Computed values

Q: What does PBEsol give for Ca2LaAlN [P4/mmm]?
A: The mean density of states in a window of roughly ±0.4 eV centred on E_F is 0.801 states/eV per atom.

Task: estimate the PBEsol result for Au incorporated on the Pt sublattice (site 3 of 3) in Y2TaPt4Ge3 [C222] (1 in 12).
Answer: substitution energy 1.3 eV